At the r2SCAN meta-GGA level, C trapped at a vacancy in W (space group Pm-3n) (the lowest of the inequivalent W sites) (remark: not checked against measurements) shows a log10 of the vacancies per host atom needed to trap half of the C (100 °C) of -24.6, a log10 of the vacancies per host atom needed to trap half of the C (400 °C) of -13.6 and a log10 of the vacancies per host atom needed to trap half of the C (800 °C) of -8.5.

According to r2SCAN+rVV10 on rescaled r2SCAN geometries, one C atom captured by the N monovacancy in tetragonal N5Ta4 (space group I4/m, #87) (the lowest of the inequivalent N sites) (remark: not checked against measurements) has a log10 of the vacancies per host atom needed to trap half of the C (100 °C) of -62.4, a log10 of the vacancies per host atom needed to trap half of the C (400 °C) of -34.8 and a log10 of the vacancies per host atom needed to trap half of the C (800 °C) of -22.0.

At the r2SCAN meta-GGA level, one C atom captured by the Ti monovacancy in hexagonal B2Ti (space group P6/mmm, #191) (remark: not checked against measurements) shows a log10 of the vacancies per host atom needed to trap half of the C (100 °C) of -49.2, a log10 of the vacancies per host atom needed to trap half of the C (400 °C) of -27.7 and a log10 of the vacancies per host atom needed to trap half of the C (800 °C) of -17.7.